First-principles data

| compound | symmetry | system | theory | result |
|---|---|---|---|---|
| CaSr2O3 | P-3m1 | (0001) in-plane biaxial strain of +2.4%, no out-of-plane cell relaxation | DFT-PBE | theoretical smallest direct gap 3.535 eV |
| TaSi4C3Ge2 | P3m1 | - | rev-vdW-DF2 | volumetric mass density 5.641 g cm⁻³; mean nearest-neighbour (NN) spacing 2.099 angstrom; a 3.037 angstrom; unit-cell parameter c 17.49 angstrom; mean distance between the Ta site and its first-shell neighbors 2.115 angstrom |
| BaSrZr2O6 | Amm2 | -0.5% uniaxial strain along [001] | DFT-PBEsol | atomic volume 14 Å³ per atom |
| Cu2AgNi | P2/m | - | PET-OMat-S (machine-learned potential) | lowest q = 0 optical phonon frequency ν_opt (minus sign if imaginary) 73.46 cm^-1 |